crystal & symmetry & system & functional & remark & substitution energy [eV] \\
\hline
H₆AlO₄Br & #15 & Te at the Br position, site fraction 1/4 & HSE06 & - & 2.97 \\
Ge₂Si₃C₃ & #6 & B at the C position (site 1 of 3), site fraction 1/12 & HSE06 & - & -1.02 \\
B₂PSb & #160 & Si at the P position (site 2 of 2), site fraction 1/18 & r2SCAN+SOC & doubtful: it includes the strain energy of another functional's geometry & 0.45 \\
Pd5Ge & C2/m & Pt substituting for Pd (next to 2 Ge and 9 Pd), 1 in 30 & PBEsol & - & 0.14 \\
CaF2-type uranium dinitride & - & C at the N position, site fraction 1/32 & r2SCAN & - & 3.72 \\
Mg2CdHgTe4 & I-4 & Sb substituting for Te, 1 in 16 & WC & doubtful: it includes the strain energy of another functional's geometry & 1.71 \\
Zr₄NbNi₅Sn₅ & #160 & Cd at the Sn position (site 5 of 5), site fraction 1/15 & BEEF-vdW & doubtful: it includes the strain energy of another functional's geometry & 1.48 \\
Ga₂Al₂N₃As & #1 & Ge at the As position (next to 1 Al and 3 Ga), site fraction 1/4 & PBEsol & - & 0.61 \\
Nb₅Ir₄Zn & #123 & Ta at the Nb position (site 2 of 3), site fraction 1/20 & r2SCAN & - & -0.08 \\
LiCl₂ & #2 & Mg at the Li position, site fraction 1/8 & r2SCAN & doubtful: it includes the strain energy of another functional's geometry & -1.09 \\
LaRuSi₂ & #11 & Pd at the Ru position, site fraction 1/8 & r2SCAN+SOC & doubtful: it includes the strain energy of another functional's geometry & 0.02 \\
GaPO₂S₂ & #1 & Te at the S position (site 1 of 2), site fraction 1/12 & r2SCAN & doubtful: the cell isn't fully relaxed & 1.20 \\
TaMoRu₃Pt₃ & #187 & Co at the Pt position, site fraction 1/9 & PBEsol & - & 0.56 \\
ordered Hf₁.₅Ti₀.₅BiP & #156 & Ge at the Bi position (next to 6 Hf), site fraction 1/8 & PET-OMAD-S (machine-learned potential) & - & -0.43 \\
SrMgSc₂Au₄ & #166 & Hf at the Sc position, site fraction 1/8 & HSE06 & - & 0.83 \\
ramsdellite titanium dioxide & #62 & Se at the Ti position, site fraction 1/8 & HSE06 & - & 8.39 \\
Li₄MoO₅ & #2 & H at the O position (site 2 of 5), site fraction 1/20 & BEEF-vdW & doubtful: it includes the strain energy of another functional's geometry & 3.99 \\
IrCo₂Pt & #129 & Cu at the Pt position, site fraction 1/8 & r2SCAN & - & 0.19 \\
CaTaAs₂ & #166 & Ba at the Ca position, site fraction 1/7 & PBEsol & - & 0.66 \\
sodium nitride (Na₃N) & #221 & O at the N position, site fraction 1/8 & PBEsol & - & -4.48 \\
ordered LaNiSb₀.₅P₀.₅ & #187 & Au at the Ni position (next to 3 Sb), site fraction 1/8 & PET-OMat-S (machine-learned potential) & - & 0.13 \\
ordered W₀.₂₅Mo₀.₇₅Se₁.₂₅Te₀.₇₅ & #6 & I at the Te position (site 2 of 3), site fraction 1/6 & MACE-MPA-0 (machine-learned potential) & doubtful: it includes the strain energy of another functional's geometry & 0.72 \\
enargite Cu₃AsS₄ & - & Bi at the As position, site fraction 1/4 & SevenNet-l3i5+D3(BJ) (machine-learned potential) & - & 0.13 \\
ordered Sc₀.₇₅Ga₀.₂₅N & #12 & Sn at the Ga position, site fraction 1/4 & r2SCAN & - & 1.25 \\